Calculated properties

[DFT (PBE)] Cr₂MnKTe₃ (P2₁/m, no. 11): volume per atom = 25 Å^3/atom